Q: What does TASK give for MoCr2Si6 (C222) (-2.4% biaxial strain in the (001) plane)?
A: The calculated min. direct gap is 0.844 eV.